First-principles data

compound; symmetry; theory; remark; result
barium strontium platinum boride Ba2SrPt7B2; C2/m; BEEF-vdW; -; DOS within ~0.4 eV of EF 0.253 states/eV per atom
intermetallic TaRuCoZn; F-43m; DFT (PBEsol); without LO-TO splitting; highest Γ-point phonon frequency 237 cm^-1